First-principles data

With hybrid DFT (HSE06), we obtain for interstitial F in HfZrO4 in P-1 (an ordered alloy, with the pure elements as reservoirs) (remark: a lower state may be missing; the guest may have taken a host atom's site; not checked against measurements) a ΔE_f(q = +1) with the Fermi energy at the VBM of -2.26 eV. Calculations on a fluorine-on-tellurium substitution in rhombohedral Bi2Te3 in R-3m, #166 (site 3a, first shell 6 × Bi at 3.27 Å on average, in the dopant's best-case growth limit, with F at -3.57 eV and Te at -0.45 eV versus their elemental reference phases) with r2SCAN+rVV10 with HSE06 band edges (remark: not checked against measurements) yield a ΔE_f(q = +1) with the Fermi energy at the VBM of 0.68 eV, a ΔE_f(q = 0) with the Fermi energy at the VBM of 1.48 eV, a ΔE_f(q = -1) with the Fermi energy at the VBM of 2.05 eV and a defect formation energy E^f for a mid-gap Fermi level of 1.10 eV. With r2SCAN with HSE06 band edges, we obtain for Ce on Si's site in α-quartz SiO2 in P3221 (in the growth that favours it most, with chemical potentials relative to the elements of -6.16 eV for Ce and -4.05 eV for Si) (remark: not converged with the cell's size; an unsure finite-size correction; not checked against measurements) a ΔE_f(q = +2) with the Fermi energy at the VBM of 1.54 eV. Calculations on Ru on Ta's site in ferroelectric LiTaO3 in R3c (with the pure elements as reservoirs) with hybrid DFT (HSE06) (remark: a hybrid suits this metal reservoir poorly; not checked against measurements) yield a ΔE_f(q = -1) with the Fermi energy at the VBM of 10.55 eV, a ΔE_f(q = -2) with the Fermi energy at the VBM of 14.05 eV and a ΔE_f(q = -3) with the Fermi energy at the VBM of 18.32 eV. With r2SCAN with HSE06 band edges, we obtain for interstitial tungsten in wurtzite GaN in P63mc, #186 (at the chemical-potential limit giving the lowest formation energy, Δμ(W) = 0 eV (elemental reference)) (remark: a lower state may be missing; not checked against measurements) a ΔE_f(q = +2) with the Fermi energy at the VBM of 5.15 eV, a ΔE_f(q = +1) with the Fermi energy at the VBM of 7.91 eV, a ΔE_f(q = 0) with the Fermi energy at the VBM of 10.48 eV and a defect formation energy E^f for a mid-gap Fermi level of 8.37 eV. Calculations on substitutional chlorine in C in Fd-3m, #227 (at the chemical-potential limit giving the lowest formation energy, Δμ(Cl) = -1.2 eV, Δμ(C) = 0.12 eV (elemental references)) with r2SCAN with HSE06 band edges (remark: the defect may not keep this charge in a larger cell; an unsure finite-size correction; not checked against measurements) yield a ΔE_f(q = -3) with the Fermi energy at the VBM of 31.59 eV. Calculations on substitutional niobium in Si-I (at the chemical-potential limit giving the lowest formation energy, Δμ(Nb) = -1.6 eV, Δμ(Si) = 0 eV (elemental references)) with r2SCAN with HSE06 band edges (remark: not checked against measurements) yield a ΔE_f(q = +1) with the Fermi energy at the VBM of 4.31 eV, a ΔE_f(q = 0) with the Fermi energy at the VBM of 4.73 eV, a ΔE_f(q = -1) with the Fermi energy at the VBM of 5.44 eV and a defect formation energy E^f for a mid-gap Fermi level of 4.73 eV. With r2SCAN+rVV10 with HSE06 band edges, we obtain for a vanadium-on-tungsten substitution in 2H-WSe2 (at the chemical-potential limit giving the lowest formation energy, Δμ(V) = -2.57 eV, Δμ(W) = -1.82 eV (elemental references)) (remark: not converged with the cell's size; not checked against measurements) a ΔE_f(q = 0) with the Fermi energy at the VBM of 0.35 eV. Calculations on a cadmium-on-aluminum substitution in ordered In0.125Al0.875N in Cm, #8 (ordered alloy, 2a site coordinated by 4 N at an average distance of 1.91 Å, Δμ_Cd = 0 eV and Δμ_Al = -3.06 eV relative to the elemental phases) with r2SCAN with HSE06 band edges (remark: not converged with the cell's size; not checked against measurements) yield a ΔE_f(q = 0) with the Fermi energy at the VBM of 2.80 eV, a ΔE_f(q = -1) with the Fermi energy at the VBM of 3.92 eV and a defect formation energy E^f for a mid-gap Fermi level of 1.66 eV. With r2SCAN with HSE06 band edges, we obtain for interstitial magnesium in cassiterite (SnO2) (at the chemical-potential limit giving the lowest formation energy, Δμ(Mg) = -3.18 eV (elemental reference)) (remark: a lower state may be missing; not checked against measurements) a ΔE_f(q = +2) with the Fermi energy at the VBM of -3.49 eV and a defect formation energy E^f for a mid-gap Fermi level of -0.64 eV. With r2SCAN with HSE06 band edges, we obtain for a gadolinium-on-hafnium substitution in HfO2 in Pca21, #29 (at the chemical-potential limit giving the lowest formation energy, Δμ(Gd) = -7.98 eV, Δμ(Hf) = -9.15 eV (elemental references)) (remark: the guest's 4f shell is frozen; not checked against measurements) a ΔE_f(q = +1) with the Fermi energy at the VBM of 1.73 eV, a ΔE_f(q = -1) with the Fermi energy at the VBM of 2.81 eV and a defect formation energy E^f for a mid-gap Fermi level of -0.23 eV. Calculations on a silicon-on-gallium substitution in corundum-type Ga2O3 (at the chemical-potential limit giving the lowest formation energy, Δμ(Si) = -2.39 eV, Δμ(Ga) = -0.17 eV (elemental references)) with r2SCAN with HSE06 band edges + a hydrogenic model with r2SCAN's band mass (remark: not checked against measurements) yield a ΔE_f(q = 0) with the Fermi energy at the VBM of 2.01 eV. With r2SCAN+rVV10 with HSE06 band edges, we obtain for W on Ge's site in α-GeTe in R3m (in the growth that favours it most, with chemical potentials relative to the elements of -0.17 eV for W and 0 eV for Ge) (remark: not checked against measurements) a ΔE_f(q = +4) with the Fermi energy at the VBM of 2.69 eV, a ΔE_f(q = +1) with the Fermi energy at the VBM of 2.07 eV and a defect formation energy E^f for a mid-gap Fermi level of 2.43 eV. With r2SCAN with HSE06 band edges, we obtain for a potassium-on-aluminum substitution in α-Al2O3 (at the chemical-potential limit giving the lowest formation energy, Δμ(K) = -2.77 eV, Δμ(Al) = -6.62 eV (elemental references)) (remark: not converged with the cell's size; not checked against measurements) a ΔE_f(q = -2) with the Fermi energy at the VBM of 12.33 eV and a defect formation energy E^f for a mid-gap Fermi level of 4.22 eV. With r2SCAN+rVV10 with HSE06 band edges, we obtain for interstitial Cr in AlSb in F-43m (in the growth that favours it most, with chemical potentials relative to the elements of -0.13 eV for Cr) (remark: a lower state may be missing; not checked against measurements) a ΔE_f(q = +2) with the Fermi energy at the VBM of 0.86 eV, a ΔE_f(q = +1) with the Fermi energy at the VBM of 0.89 eV, a ΔE_f(q = 0) with the Fermi energy at the VBM of 2.51 eV and a defect formation energy E^f for a mid-gap Fermi level of 1.77 eV. Calculations on a gadolinium-on-tungsten substitution in tungstenite (WS2) in P63/mmc, #194 (at the chemical-potential limit giving the lowest formation energy, Δμ(Gd) = -6.14 eV, Δμ(W) = -2.74 eV (elemental references)) with r2SCAN+rVV10 with HSE06 band edges (remark: the defect may not keep this charge in a larger cell; the guest's 4f shell is frozen; not checked against measurements) yield a ΔE_f(q = +1) with the Fermi energy at the VBM of 4.69 eV.